{"compound": "Zr5Sn3S", "space_group": "P63/mcm", "system": "neutral Zr vacancy (17-fold site), 36-atom cell, from the pure elements", "method": "MACE-MPA-0 (machine-learned potential)", "defect formation enthalpy ΔH_f [eV]": 2.22}
{"compound": "In3Ga3SeTe5", "space_group": "#8", "system": "neutral vacant gallium site (Va_Ga) (site 3 of 3), 36-site supercell, all Δμ = 0 relative to the elemental phases", "method": "rVV10", "defect formation enthalpy ΔH_f [eV]": 1.79}
{"compound": "Pd3Zn2O8", "space_group": "#12", "system": "neutral palladium interstitial (Pd_i), 26-site supercell, all Δμ = 0 relative to the elemental phases", "method": "DFT (PBEsol)", "defect formation enthalpy ΔH_f [eV]": 2.28}
{"compound": "rutile-type zirconium(IV) oxide", "system": "neutral oxygen interstitial (O_i), 24-atom host supercell, Zr-rich regime", "method": "r2SCAN meta-GGA", "defect formation enthalpy ΔH_f [eV]": 6.83}
{"compound": "YNi3AlB", "space_group": "#191", "system": "neutral vacant nickel site (Va_Ni), 36-site supercell, all Δμ = 0 relative to the elemental phases", "method": "optPBE-vdW", "remark": "doubtful: it includes the strain energy of another functional's geometry", "defect formation enthalpy ΔH_f [eV]": 1.84}
{"compound": "Ag2CuSnS4", "space_group": "#82", "system": "neutral tin antisite on the silver site (Sn_Ag) (site 1 of 2), 32-site supercell, all Δμ = 0 relative to the elemental phases", "method": "r2SCAN meta-GGA", "defect formation enthalpy ΔH_f [eV]": -0.82}
{"compound": "CoPdSi", "space_group": "#129", "system": "neutral vacant silicon site (Va_Si), 24-site supercell, all Δμ = 0 relative to the elemental phases", "method": "r2SCAN+rVV10", "defect formation enthalpy ΔH_f [eV]": 2.23}
{"compound": "TaNb3W2C3", "space_group": "#156", "system": "neutral vacant niobium site (Va_Nb) (site 3 of 3), 36-site supercell, all Δμ = 0 relative to the elemental phases", "method": "r2SCAN+SOC", "remark": "doubtful: it includes the strain energy of another functional's geometry", "defect formation enthalpy ΔH_f [eV]": 4.34}
{"compound": "half-Heusler YbPdBi", "system": "neutral palladium interstitial (Pd_i), 24-site supercell, all Δμ = 0 relative to the elemental phases", "method": "r2SCAN meta-GGA", "remark": "doubtful", "defect formation enthalpy ΔH_f [eV]": -0.12}
{"compound": "Pt2Cu5Ge", "space_group": "Pbam", "system": "neutral Cu-on-Ge antisite, 32-atom cell, from the pure elements", "method": "DFT (PBEsol)", "defect formation enthalpy ΔH_f [eV]": 0.04}
{"compound": "MgPt2Al", "space_group": "I4/mmm", "system": "neutral Al vacancy, 32-atom cell, from the pure elements", "method": "TM", "defect formation enthalpy ΔH_f [eV]": 2.15}
{"compound": "SnGeSi", "space_group": "#164", "system": "neutral tin antisite on the silicon site (Sn_Si), 24-site supercell, all Δμ = 0 relative to the elemental phases", "method": "HSE06 hybrid DFT", "remark": "doubtful: it includes the strain energy of another functional's geometry", "defect formation enthalpy ΔH_f [eV]": -0.01}
{"compound": "La3SeO3", "space_group": "#148", "system": "neutral lanthanum interstitial (La_i), 28-site supercell, all Δμ = 0 relative to the elemental phases", "method": "HSE06 hybrid DFT", "remark": "doubtful: it includes the strain energy of another functional's geometry", "defect formation enthalpy ΔH_f [eV]": 4.47}
{"compound": "Hf3Ir2Au3", "space_group": "#189", "system": "neutral vacant iridium site (Va_Ir), 24-site supercell, all Δμ = 0 relative to the elemental phases", "method": "vdW-DF2", "remark": "doubtful: it includes the strain energy of another functional's geometry", "defect formation enthalpy ΔH_f [eV]": 1.27}
{"compound": "ScNi4Zn", "space_group": "F-43m", "system": "neutral Ni vacancy, 24-atom cell, from the pure elements", "method": "mBEEF", "remark": "doubtful: it includes the strain energy of another functional's geometry", "defect formation enthalpy ΔH_f [eV]": 1.64}
{"compound": "Rh3Ni3Cu2Al8", "space_group": "#123", "system": "neutral nickel antisite on the copper site (Ni_Cu), 32-site supercell, all Δμ = 0 relative to the elemental phases", "method": "SevenNet-0 (machine-learned potential)", "defect formation enthalpy ΔH_f [eV]": -0.93}
{"compound": "In5AlAs6", "space_group": "#2", "system": "neutral vacant indium site (Va_In) (site 1 of 3), 36-site supercell, all Δμ = 0 relative to the elemental phases", "method": "rev-vdW-DF2", "remark": "doubtful: it includes the strain energy of another functional's geometry", "defect formation enthalpy ΔH_f [eV]": 0.84}
{"compound": "W3MoGe2Si6", "space_group": "#6", "system": "neutral vacant silicon site (Va_Si) (next to 2 Ge, 3 Si and 5 W), 24-site supercell, all Δμ = 0 relative to the elemental phases", "method": "rev-vdW-DF2", "remark": "doubtful: it includes the strain energy of another functional's geometry", "defect formation enthalpy ΔH_f [eV]": 2.25}
{"compound": "Sc4Co3Ga", "space_group": "#123", "system": "neutral cobalt antisite on the gallium site (Co_Ga), 32-site supercell, all Δμ = 0 relative to the elemental phases", "method": "BEEF-vdW", "remark": "doubtful: it includes the strain energy of another functional's geometry", "defect formation enthalpy ΔH_f [eV]": 0.55}
{"compound": "Pt2S2SeTe", "space_group": "#8", "system": "neutral vacant sulfur site (Va_S) (site 2 of 4), 36-site supercell, all Δμ = 0 relative to the elemental phases", "method": "DFT-LDA", "remark": "doubtful: it includes the strain energy of another functional's geometry", "defect formation enthalpy ΔH_f [eV]": 1.82}
{"compound": "AuPS2", "system": "neutral vacant phosphorus site (Va_P) in a sheet, 32-site supercell, all Δμ = 0 relative to the elemental phases", "method": "DFT-LDA", "remark": "doubtful: it includes the strain energy of another functional's geometry", "defect formation enthalpy ΔH_f [eV]": 1.01}
{"compound": "V6MnCo", "space_group": "#123", "system": "neutral vacant cobalt site (Va_Co), 32-site supercell, all Δμ = 0 relative to the elemental phases", "method": "r2SCAN+rVV10", "defect formation enthalpy ΔH_f [eV]": 3.91}
{"compound": "In6P4AsSb", "space_group": "#156", "system": "neutral vacant indium site (Va_In) (site 1 of 6), 36-site supercell, all Δμ = 0 relative to the elemental phases", "method": "DFT-LDA", "remark": "doubtful: it includes the strain energy of another functional's geometry", "defect formation enthalpy ΔH_f [eV]": 4.24}
{"compound": "WTiMo2Se8", "space_group": "#25", "system": "neutral vacant molybdenum site (Va_Mo) (site 2 of 2), 24-site supercell, all Δμ = 0 relative to the elemental phases", "method": "OFR2", "remark": "doubtful: it includes the strain energy of another functional's geometry", "defect formation enthalpy ΔH_f [eV]": 4.82}
{"compound": "Rb2CaMgBi2", "space_group": "#115", "system": "neutral calcium antisite on the rubidium site (Ca_Rb), 24-site supercell, all Δμ = 0 relative to the elemental phases", "method": "r2SCAN+D3(BJ)", "defect formation enthalpy ΔH_f [eV]": 0.91}
{"compound": "Sn2S3Te", "space_group": "#1", "system": "neutral oxygen interstitial defect (O_i), 24-site supercell, all Δμ = 0 relative to the elemental phases", "method": "rVV10", "defect formation enthalpy ΔH_f [eV]": -1.39}
{"compound": "BaPdGa6", "space_group": "P4/mmm", "system": "neutral Pd-on-Ga antisite (next to 3 Ga and 2 Pd), 32-atom cell, from the pure elements", "method": "SOGGA11", "remark": "doubtful: it includes the strain energy of another functional's geometry", "defect formation enthalpy ΔH_f [eV]": 0.03}
{"compound": "LiNiSO4F", "space_group": "#2", "system": "neutral vacant sulfur site (Va_S), 32-site supercell, all Δμ = 0 relative to the elemental phases", "method": "r2SCAN+rVV10", "defect formation enthalpy ΔH_f [eV]": 9.95}
{"compound": "Fe3Sn7", "space_group": "#229", "system": "neutral boron interstitial defect (B_i), 40-atom host supercell, Fe-rich regime", "method": "SCAN+rVV10", "remark": "doubtful: it includes the strain energy of another functional's geometry", "defect formation enthalpy ΔH_f [eV]": 1.38}
{"compound": "Pt4SSe5Te2", "space_group": "#6", "system": "neutral sulfur antisite on the platinum site (S_Pt) (next to 4 Se and 2 Te), 24-site supercell, all Δμ = 0 relative to the elemental phases", "method": "r2SCAN+D3(BJ)", "defect formation enthalpy ΔH_f [eV]": 2.18}
{"compound": "Zr3AuC", "space_group": "#63", "system": "neutral vacant zirconium site (Va_Zr) (15-fold site), 30-site supercell, all Δμ = 0 relative to the elemental phases", "method": "r2SCAN+SOC", "remark": "doubtful: it includes the strain energy of another functional's geometry", "defect formation enthalpy ΔH_f [eV]": 4.41}
{"compound": "Sc3Zn2Ga", "space_group": "#123", "system": "neutral hydrogen interstitial defect (H_i), 24-site supercell, all Δμ = 0 relative to the elemental phases", "method": "PET-MAD-S 1.6 (machine-learned potential)", "defect formation enthalpy ΔH_f [eV]": -0.13}